DFT results

tetragonal CsRbOsO<sub>4</sub>(100) [No. 82], 13.2 Å film by r2SCAN -> E<sub>surf</sub> 0.2 J/m^2
NaCl-type SnAs(110), 4.0 Å film by r2SCAN+rVV10 (remark: doubtful: it includes the strain energy of another functional's geometry) -> E<sub>surf</sub> 0.5 J/m^2
monoclinic Sc<sub>5</sub>ZrP<sub>6</sub>(010) [No. 12], 16.7 Å film by BEEF-vdW (remark: doubtful: it includes the strain energy of another functional's geometry) -> E<sub>surf</sub> 1.5 J/m^2
monoclinic InGaAsSb(010) [No. 8], 4.3 Å film by PBEsol -> E<sub>surf</sub> 0.4 J/m^2